PBEsol gives tetragonal TaRhCu2 (I4/mmm, No. 139) a B0 of 223 GPa.

HSE06 gives tetragonal Rb2CdF2I2 (I4/mmm, No. 139) (-1.5% biaxial strain in the (001) plane, other dimensions held) a computed min. direct gap of 3.647 eV.